trigonal NiCo4Rh (P3m1, #156), under uniaxial strain of +1.5% in the [1-100] direction by PET-OMat-S (machine-learned potential) → volume 11.6 Å³ per atom
AgCu2AuSn2 (I4mm), +2% biaxial strain in the (100) plane, other dimensions held by optB88-vdW → density of states within about 0.2 eV of the Fermi level 0.353 states/eV per atom